DFT results

## Σ3 [11̄0](112) symmetric tilt grain boundary in NiAl of CsCl type, doped with F on an interstitial site, most energetically favourable interstice, solute density of one atom per 0.80 nm²
DFT (r2SCAN) results
remark: not checked against measurements
solute segregation energy from a bulk interstitial position in NiAl (negative for binding): -0.85 eV